Within WC, the Co2 Ni1 Pt1(100) surface in I4/mmm (3.6-Å-thick slab) is found to have a spin polarization near the Fermi level of -78.27 % and a maximum spin magnetic moment on a single atom of 2.014 μB.
Ag3 Co4 Ni1 in Cmmm was studied in PBEsol (remark: doubtful: the cell and its end members may not have kept one structure), where its formation energy referenced to the Cmmm phases of Ni₅Ag₃ and Co₅Ag₃ equals 19.92 meV per atom.
An O dopant on a C site in C1 Hf1 N2 Zr2 in I4/mmm (substituted fraction x = 1/5) was studied in r2SCAN (remark: doubtful), where its substitution energy equals -2.82 eV.
Within r2SCAN, a S dopant on an O site (4-fold site) in Bi1 Na1 O6 Zr2 in R3 (substituted fraction x = 1/18) is found to have a substitution energy of 2.86 eV.
Neutral Se on the Pb site (site 3 of 7) in Pb7 S4 Se3 in P1 (supercell size: 28 atoms) was studied in PBEsol (remark: doubtful: the cell, or its vacuum, may be too small for this result), where its average nearest-neighbor outward relaxation at the defect site equals -0.113 Å.
the Ca1 Cu1 Sn1(101̄0) surface in P6̄2m (12.7-Å-thick slab) was studied in r2SCAN, where its electronic density of states near the Fermi level (within about 0.2 eV) equals 0.505 states/eV per atom.
Within HSE06, a Ti dopant on an Al site in Zr₃AlC₂ MAX phase in P6₃/mmc (substituted fraction x = 1/6) is found to have an electronic density of states near the Fermi level (within about 0.4 eV) of 0.294 states/eV per atom.
Within optPBE-vdW, the (11-20) surface of Sc2In3N5 in R3m (5.2 Å film) is found to have an electron affinity χ of 4.01 eV.